## Sc3Al2N5(010) surface in Immm, orthorhombic, film thickness 6.6 Å
PBE results
IP: 3.88 eV

## TlAlSSe in R3m, (11-20) surface, 3.7 Å film
PBEsol results
IP: 5.83 eV

## hafnium titanate (HfTiO4) in Pmn21, orthorhombic, (100) slab, film thickness 7.8 Å
PBEsol results
IP: 7.40 eV

## body-centered tetragonal zinc(II) oxide(100) surface, film thickness 8.3 Å
PBEsol results
IP: 5.63 eV
measured: ZnO (P63mc): ionisation energy 7.82 eV (photoemission threshold)

## AlBN2(010) surface in Cm, monoclinic, film thickness 6.8 Å
HSE06@PBE results
IP: 5.46 eV

## YScInN3(110) surface in I4mm, tetragonal, film thickness 9.4 Å
HSE06 results
IP: 4.24 eV

## alpha-cristobalite silicon dioxide(001) surface, film thickness 5.3 Å
PBE0@PBE results
IP: 9.72 eV
measured: SiO2 (amorphous): ionisation energy 9.4 eV

## delafossite copper indium oxide(11-20) surface, film thickness 10.1 Å
HSE06+D3(BJ) results
IP: 5.26 eV